1. amorphous SiO2 with 4.1 × 10¹⁴ F atoms/cm², etch step (*O)2SiF2 + HF(g) → (*O)SiF3 + *OH (HF breaking the Si-O back bond; once the site has reacted with 1 HF), at the Si that starts bonded to F at 1.56, F at 1.57, O at 1.60 and O at 1.60 Å, whose 1.60 Å bond breaks, 1.45 nm² cell: HSE06-D3(BJ)//r²SCAN+rVV10 (remark: r2SCAN+rVV10 missed its lab check on barriers; one patch of a glass that a learned potential made; one site of one small amorphous model; the surface is metastable, as it has a lower form) energy barrier from the adsorbed reactants to the transition state 1.19 eV, saddle-point energy relative to the separated-reactant asymptote 0.88 eV, back-reaction barrier 1.21 eV, overall activation barrier ΔE‡ (largest uphill difference between any state and a subsequent one) 1.19 eV